First-principles data

According to PET-OMat-S (machine-learned potential), rhombohedral Fe3SO6 (R3) has a volume of 12.6 Å³/atom.
According to PET-OMAD-S (machine-learned potential), rock-salt lead monoselenide has a bulk modulus of 48 GPa. In experiments on PbSe (Fm-3m), the bulk modulus is 48.5 GPa.
At the EAM (force field) level, FeCoCu (P3m1) shows a volume of 11.6 Å³/atom.
According to PBE+U, triclinic Ca3CoNb2O9 (P1) has a net magnetic moment of 0.20 μB/atom.
At the DFT (PBEsol) level, trigonal PdNi6Cu2Sn3 (P-3m1) ((0001) plane strained biaxially by -4.5%) shows a strain normal to the (0001) plane of 4.457 %.
According to DFT (PBEsol), MgZnGaAl3O8 (R3m) (-1.6% biaxial strain in the (0001) plane) has a volume of 9.5 Å³/atom.
According to DFT-LDA, hexagonal AsVSe4 (P-6m2) has a formation energy of -0.27 eV/atom.
According to DFT (PBEsol), orthorhombic Ta2O5 (ditantalum pentoxide) (Pmmn) (uniaxially strained by +3% along [001], zero transverse strain) has a mean electron effective mass of 0.53 m_e.